With PBEsol+DMFT, we obtain for Ti<sub>2</sub>Se<sub>3</sub> (No. 167) a largest persistent d-electron local moment in the paramagnet of 0.294 μ_B, a maximum short-time (τ = 0) d-shell moment of 1.556 μ_B and a quasiparticle mass enhancement of 1.309.
With PBEsol+DMFT, we obtain for LuNi<sub>4</sub>Ga (No. 216) a largest persistent d-electron local moment in the paramagnet of 0.095 μ_B, a maximum short-time (τ = 0) d-shell moment of 1.019 μ_B and a quasiparticle mass enhancement of 1.455.
Calculations on Fe<sub>3</sub>GaSi<sub>2</sub> (No. 191) (+1.6% (0001) biaxial strain, out-of-plane dimension fixed) with PBEsol+DMFT yield a largest persistent d-electron local moment in the paramagnet of 1.121 μ_B, a maximum short-time (τ = 0) d-shell moment of 1.958 μ_B and a quasiparticle mass enhancement of 2.873.
Calculations on TiSiC<sub>2</sub> (No. 156) with PBEsol+DMFT yield a largest persistent d-electron local moment in the paramagnet of 0.038 μ_B and a maximum short-time (τ = 0) d-shell moment of 1.462 μ_B.
Calculations on MoPtS2Te2 (P3m1) with PBEsol+DMFT yield a largest persistent d-electron local moment in the paramagnet of 2.386 μ_B and a maximum short-time (τ = 0) d-shell moment of 2.768 μ_B.
Calculations on Ni<sub>2</sub>In (No. 227) with PBEsol+DMFT yield a largest persistent d-electron local moment in the paramagnet of 0.185 μ_B, a maximum short-time (τ = 0) d-shell moment of 1.013 μ_B and a quasiparticle mass enhancement of 1.716.
Calculations on ordered Ta<sub>2.5</sub>Nb<sub>0.5</sub>C<sub>2</sub> (No. 83) (under 6 GPa pressure) with PBEsol+DMFT yield a largest persistent d-electron local moment in the paramagnet of 0.081 μ_B, a maximum short-time (τ = 0) d-shell moment of 1.661 μ_B and a quasiparticle mass enhancement of 1.018.
With PBEsol+DMFT, we obtain for L12 CrPd<sub>3</sub> (No. 221) (remark: not the ground state) a largest persistent d-electron local moment in the paramagnet of 4.284 μ_B and a maximum short-time (τ = 0) d-shell moment of 4.380 μ_B.
Calculations on CuCoPd2As2 (P-4m2) with PBEsol+DMFT yield a largest persistent d-electron local moment in the paramagnet of 0.306 μ_B, a maximum short-time (τ = 0) d-shell moment of 1.435 μ_B and a quasiparticle mass enhancement of 1.274.
With PBEsol+DMFT, we obtain for FePdNi<sub>4</sub> (No. 216) a largest persistent d-electron local moment in the paramagnet of 2.758 μ_B and a maximum short-time (τ = 0) d-shell moment of 2.909 μ_B.
Calculations on BaFeRhP2 (I-4m2) (+1% uniaxial strain along [001]) with PBEsol+DMFT yield a largest persistent d-electron local moment in the paramagnet of 0.172 μ_B, a maximum short-time (τ = 0) d-shell moment of 1.752 μ_B and a quasiparticle mass enhancement of 1.207.
With PBEsol+DMFT, we obtain for HfRuAl2 (F-43m) a largest persistent d-electron local moment in the paramagnet of 0.046 μ_B and a maximum short-time (τ = 0) d-shell moment of 1.467 μ_B.
Calculations on CoPt<sub>2</sub>Ni (No. 2) with PBEsol+DMFT yield a largest persistent d-electron local moment in the paramagnet of 1.529 μ_B, a maximum short-time (τ = 0) d-shell moment of 1.855 μ_B and a quasiparticle mass enhancement of 3.195.
With PBEsol+DMFT, we obtain for MnAl (No. 221) ((111) biaxial strain, ε = -1%) a largest persistent d-electron local moment in the paramagnet of 2.424 μ_B and a maximum short-time (τ = 0) d-shell moment of 2.872 μ_B.
With PBEsol+DMFT, we obtain for MgCoGa (No. 107) (at the lattice parameters of MgRuGa) a largest persistent d-electron local moment in the paramagnet of 0.485 μ_B, a maximum short-time (τ = 0) d-shell moment of 1.415 μ_B and a quasiparticle mass enhancement of 1.903.
Calculations on Hf<sub>2</sub>ZrTiN<sub>4</sub> (No. 187) with PBEsol+DMFT yield a largest persistent d-electron local moment in the paramagnet of 0.039 μ_B, a maximum short-time (τ = 0) d-shell moment of 1.401 μ_B and a quasiparticle mass enhancement of 1.042.
Calculations on 1T-NbS2 (P-3m1) with PBEsol+DMFT yield a largest persistent d-electron local moment in the paramagnet of 0.167 μ_B, a maximum short-time (τ = 0) d-shell moment of 1.675 μ_B and a quasiparticle mass enhancement of 1.121.
Calculations on TiO (No. 187) with PBEsol+DMFT yield a largest persistent d-electron local moment in the paramagnet of 0.062 μ_B and a maximum short-time (τ = 0) d-shell moment of 1.451 μ_B.
Calculations on half-Heusler ZrRhBi ((001) biaxial strain, ε = +1%) with PBEsol+DMFT yield a largest persistent d-electron local moment in the paramagnet of 0.000 μ_B and a maximum short-time (τ = 0) d-shell moment of 1.163 μ_B.
Calculations on Ni2ZnSb (Fm-3m) with PBEsol+DMFT yield a largest persistent d-electron local moment in the paramagnet of 0.025 μ_B, a maximum short-time (τ = 0) d-shell moment of 0.891 μ_B and a quasiparticle mass enhancement of 1.190.
Calculations on Sc3Rh3Fe2CoCd3 (Imm2) with PBEsol+DMFT yield a largest persistent d-electron local moment in the paramagnet of 2.069 μ_B and a maximum short-time (τ = 0) d-shell moment of 2.391 μ_B.
Calculations on MnNi<sub>3</sub>Ga<sub>2</sub> (No. 164) with PBEsol+DMFT yield a largest persistent d-electron local moment in the paramagnet of 3.501 μ_B and a maximum short-time (τ = 0) d-shell moment of 3.660 μ_B.
With PBEsol+DMFT, we obtain for Mg3Cu3S4Te2 (P3m1) (at 2 GPa) a largest persistent d-electron local moment in the paramagnet of 0.034 μ_B, a maximum short-time (τ = 0) d-shell moment of 0.436 μ_B and a quasiparticle mass enhancement of 1.013.
With PBEsol+DMFT, we obtain for FePd<sub>3</sub> (No. 139) a largest persistent d-electron local moment in the paramagnet of 3.005 μ_B and a maximum short-time (τ = 0) d-shell moment of 3.106 μ_B.